Within DFT-PBEsol, a 2D sheet of manganous iodide (uniaxial strain of -1% parallel to the shortest primitive vector) is found to have a hole conductivity effective mass (directional harmonic mean) of 0.539 m₀, a max. atomic spin moment ms of 4.291 μ_B, a strain energy of 0.510 meV per atom and a uniaxial stress as force per unit width (positive for tension) of -0.325 N/m.

Within DFT-r2SCAN, tetragonal Ba₂PbWO₆ (I4/m, #87) is found to have a hole conductivity effective mass (directional harmonic mean) of 0.418 m₀.

Within DFT (LDA), Y2ScAlN4 (Pmm2) is found to have a hole conductivity effective mass (directional harmonic mean) of 0.365 m₀.

hexagonal PbZnSSe (P6₃mc, #186) (lattice fixed to that of PbCdSSe) was studied in DFT-r2SCAN, where its hole conductivity effective mass (directional harmonic mean) equals 0.628 m₀.

demicheleite-(Br) (bismuth thiobromide) (Pnma, #62) (uniaxial strain ε = +3.6% along [010]) was studied in r²SCAN+D3(BJ), where its hole conductivity effective mass (directional harmonic mean) equals 1.077 m₀, its strain energy equals 5.259 meV per atom and its σ (uniaxial, tension positive) equals 1.685 GPa.

LaTaO4 (P2/c) (on the lattice of YTaO4) was studied in DFT-PBE (remark: doubtful), where its hole conductivity effective mass (directional harmonic mean) equals 2.161 m₀.

Within DFT-PBE, orthorhombic KIn₂Cl₃ (Immm, #71) (remark: doubtful) is found to have a hole conductivity effective mass (directional harmonic mean) of 0.621 m₀.

tetragonal Li₂VSbO₆ (P4/m, #83) was studied in DFT-PBEsol, where its hole conductivity effective mass (directional harmonic mean) equals 1.659 m₀.